{"formula": "the reaction CHCCHC* → CCHC* + CH* on Ir(111)", "xc": "rev-vdW-DF2", "remark": "this method missed its lab check; a much lower path may exist", "activation barrier from the adsorbed reactant [eV]": 1.30}
{"formula": "reaction Ni(CO)4* → Ni(CO)3* + CO* on Al/Ni-terminated NiAl(110) precovered with 4.3 CO per nm²", "case": "cell cross-section 0.94 nm^2", "xc": "r2SCAN+rVV10//rev-vdW-DF2", "remark": "the same calculation in rev-vdW-DF2 missed its lab check on clean surfaces' barriers; an adsorbed state may be short-lived; it may split as it lands", "activation barrier from the adsorbed reactant [eV]": 0.15}
{"formula": "loss of a C atom from CCCC* to the Ru(0001) surface, leaving CCC* + C*", "xc": "RPBE//rev-vdW-DF2", "activation barrier from the adsorbed reactant [eV]": 1.06}
{"formula": "Al(CH3)3Cl(ads) → Al(CH3)3(ads) + Cl(ads) on Al-terminated γ-TiAl(110)", "xc": "RPBE//rev-vdW-DF2", "remark": "only an estimate, as no saddle converged", "activation barrier from the adsorbed reactant [eV]": 0.54}
{"formula": "the reaction MoOCl4* → MoCl4* + O* on Si-terminated tetragonal MoSi2(112) precovered with 12.1 O per nm²", "case": "1.24 nm² cell", "xc": "r2SCAN+rVV10//rev-vdW-DF2", "remark": "the same calculation in rev-vdW-DF2 missed its lab check on clean surfaces' barriers; the surface itself rearranges; an adsorbed state may be short-lived; it may split as it lands; the layer has a lower arrangement that the search missed; the barrier may be too high, as the path starts above the reactants' lowest state; may include a further rebuilding of the surface", "activation barrier from the adsorbed reactant [eV]": 2.53}
{"formula": "H-transfer step from adsorbed CH3O to the Mo(111) surface, CH3O* → HCHO* + H*", "xc": "r2SCAN+rVV10//rev-vdW-DF2", "remark": "the same calculation in rev-vdW-DF2 missed its lab check", "activation barrier from the adsorbed reactant [eV]": 0.67}
{"formula": "surface reaction SiF2N(CH3)2* → SiFN(CH3)2* + F* on the Si-terminated PtSi(011) surface (axes b < a < c)", "xc": "r2SCAN+rVV10//rev-vdW-DF2", "remark": "the same calculation in rev-vdW-DF2 missed its lab check", "activation barrier from the adsorbed reactant [eV]": 1.04}
{"formula": "HCN* → CH* + N* on the Mo/N-terminated β-Mo2N(001) surface", "xc": "rev-vdW-DF2", "remark": "this method missed its lab check", "activation barrier from the adsorbed reactant [eV]": 1.76, "energy of the transition state relative to the gas-phase reactant [eV]": -0.63}
{"formula": "the reaction CH3CHNCH3* → CH3CNCH3* + H* on Sc/Si-terminated ScSi(010) (axes c < a < b)", "xc": "r2SCAN+rVV10//rev-vdW-DF2", "remark": "the same calculation in rev-vdW-DF2 missed its lab check; the program warned about an electronic state", "activation barrier from the adsorbed reactant [eV]": 0.69, "energy of the transition state relative to the gas-phase reactant [eV]": -0.97}
{"formula": "CH3NC(CH3)(O)NCH3* → CH3NC(CH3)O* + CH3N* on Rh(111)", "xc": "optB88-vdW//rev-vdW-DF2", "remark": "the same calculation in rev-vdW-DF2 missed its lab check", "activation barrier from the adsorbed reactant [eV]": 0.24}
{"formula": "dissociation of adsorbed SiF2I into SiFI* and F* on Si-terminated CoSi2(111)", "xc": "r2SCAN+rVV10//rev-vdW-DF2", "remark": "the same calculation in rev-vdW-DF2 missed its lab check", "activation barrier from the adsorbed reactant [eV]": 0.54}
{"formula": "reaction Ti(CH3)Cp2* → Ti(CH3)(Cp)* + (Cp)* on Al-terminated Al3Ti(110)", "xc": "r2SCAN+rVV10//rev-vdW-DF2", "remark": "the same calculation in rev-vdW-DF2 missed its lab check; may include the slab's own magnetism; DFT didn't follow the whole path", "activation barrier from the adsorbed reactant [eV]": 1.23}
{"formula": "reaction HMe-amd* → Me-amd* + H* on Al-terminated RuAl(100)", "case": "HMe-amd: N,N'-dimethylacetamidine, Me-amd: N,N'-dimethylacetamidinate", "xc": "optB88-vdW//rev-vdW-DF2", "remark": "the same calculation in rev-vdW-DF2 missed its lab check", "activation barrier from the adsorbed reactant [eV]": 0.99, "energy of the transition state relative to the gas-phase reactant [eV]": -1.11}
{"formula": "the reaction SiBrCl2* → SiCl2* + Br* on Si-terminated C49-TiSi2(021) (axes a < c < b)", "xc": "optB88-vdW//rev-vdW-DF2", "remark": "the same calculation in rev-vdW-DF2 missed its lab check", "activation barrier from the adsorbed reactant [eV]": 0.52}
{"formula": "loss of one H atom from adsorbed CH3CHCH to the Al/Ir-terminated IrAl(110) surface, leaving CH2CHCH* and H*", "xc": "optB88-vdW//rev-vdW-DF2", "remark": "the same calculation in rev-vdW-DF2 missed its lab check", "activation barrier from the adsorbed reactant [eV]": 0.99}
{"formula": "SiCH2CHCH2* -> CH2CHCH2* + Si* on δ-Ni2Si(100) with Ni termination, in the b < a < c setting", "xc": "r2SCAN+rVV10//rev-vdW-DF2", "remark": "the same calculation in rev-vdW-DF2 missed its lab check", "activation barrier from the adsorbed reactant [eV]": 1.13}